Calculated properties

Cs4AuI2Cl (P2/m)
functional: DFT (r2SCAN)
E_f: -1.58 eV per atom

BaScAgS2Se (Cmcm)
functional: PET-OMAD-S (machine-learned potential)
softest optical mode frequency at q = 0 (negative if unstable): 38.27 cm-1

PbGeSi6 (Cm)
functional: DFT (r2SCAN)
E_f: 0.16 eV per atom

orthorhombic BaSrIn₄S₄Se₄ (C222), at 4 GPa
functional: GLLB-SC
calculated band gap: 3.63 eV

rhombohedral Li₂TeBr₆ (R3̄)
functional: DFT (LDA)
mh* (harmonic average over directions): 1.115 m_0
shear modulus (VRH average): 15.00 GPa
Hill-averaged Young's modulus: 38.22 GPa
C11: 54.24 GPa
C12: 16.34 GPa
C13: 17.96 GPa

cubic ScNiCoIn (F4̄3m), on the lattice of ScIrCoIn
functional: hybrid DFT (HSE06)
density of states within about 0.2 eV of the Fermi energy: 0.336 states/eV per atom
spin polarization near the Fermi level: 16.93 %
maximum site-projected spin moment: 1.741 μB

tetragonal BeAg₂SnS₄ (I4̄2m)
functional: hybrid DFT (HSE06)
remark: without LO-TO splitting
ω_max(Γ): 547 cm-1

BaMg2As2O8 (R-3), at 1.5 GPa
functional: DFT (PBEsol)
remark: without LO-TO splitting
ω_max(Γ): 889 cm-1